Computed values

According to DFT-HSE06, rhombohedral NbAl2Hf2N5 [R-3m] has an electronic DOS in a window of about ±0.2 eV centered on the Fermi energy of 0.119 states/eV per atom.

According to DFT-HSE06, cubic PtSrF6 [Fm-3m] (remark: doubtful) has a CBM effective mass of 1.55 mₑ.

According to PET-OMAD-S+D3(BJ) (machine-learned potential), monoclinic SbAs3Se6 [P21/m] has a ΔH_f of -0.13 eV atom⁻¹.

According to DFT-r2SCAN, Sc2TaC2 [C2/c] has an electronic DOS in a window of about ±0.2 eV centered on the Fermi energy of 0.356 states/eV per atom.

According to SevenNet-0 (machine-learned potential), cubic NaK2NF6 [Fm-3m] has a V/N of 13.8 Å^3/atom.

According to DFT-r2SCAN, tetragonal Pb3Ge2Sn [I-4m2] has a length of lattice vector a of 4.525 Å, a lattice parameter c of 19.91 Å, a density of 7.215 g cm⁻³, a mean nearest-neighbour distance of 2.767 Å, a minimum first-shell distance around Ge of 2.708 Å and a first-shell Ge bond distance (max.) of 2.760 Å.

According to MACE-MPA-0 (machine-learned potential), tetragonal Cd3Mn2Zr [P4/mmm] (remark: doubtful: it relaxed to a cell whose proportions differ from the given one's by over 8%) has an elastic Debye temperature θ_D of 243.8 K.

In experiments on Mn2N (orthorhombic, Pbcn), the ordered moment is 1.6 μB (for Mn, 120 K). According to DFT-PBEsol, orthorhombic dimanganese nitride [Pbcn] (ferromagnetically ordered) has an electronic DOS in a window of about ±0.4 eV centered on the Fermi energy of 0.898 states/eV per atom, a spin polarization P close to the Fermi level of 8.64 % and a maximum local spin moment of 1.625 μ_B.

According to M11, monoclinic Pb2Sn4S3Te3 [Pm] (remark: doubtful) has a calculated lowest direct bandgap of 3.817 eV.

At the PET-OMat-S (machine-learned potential) level, trigonal AlGa5As4Sb2 [P3m1] shows a V/N of 25.8 Å^3/atom.

According to r²SCAN-L, rhombohedral CdGe2 [R-3m] (keeping the MgGe2 lattice) has an electronic DOS in a window of about ±0.2 eV centered on the Fermi energy of 0.287 states/eV per atom and a mean Fermi velocity ⟨v_F⟩ of 9.898 10⁵ m/s.

According to vdW-DF-cx, orthorhombic AlPt2Sc2 [Immm] has an electronic DOS in a window of about ±0.2 eV centered on the Fermi energy of 0.659 states/eV per atom.

According to TPSS, trigonal Al3NiCoRu [P3m1] has an electronic DOS in a window of about ±0.4 eV centered on the Fermi energy of 0.428 states/eV per atom.

At the DFT-HSE06 level, cubic Zn2Ca6N [Fm-3m] (keeping the Ca6Mg2N lattice) (remark: doubtful) shows an electronic DOS in a window of about ±0.2 eV centered on the Fermi energy of 0.590 states/eV per atom.

According to DFT-r2SCAN, monoclinic Ag5Te2Cl [C2/m] (keeping the Ag5Se2Cl lattice) has a hole effective mass (harmonic mean over directions) of 0.449 mₑ.

According to MACE-MPA-0+D3(BJ) (machine-learned potential), rhombohedral AlCr2LuO6 [R3] has a G_VRH of 89.10 GPa, a Young's modulus E in the Hill approximation of 234.3 GPa, a second-order elastic constant C11 of 333.9 GPa, a second-order elastic constant C12 of 172.1 GPa, a second-order elastic constant C13 of 147.3 GPa and a second-order elastic constant C33 of 303.7 GPa.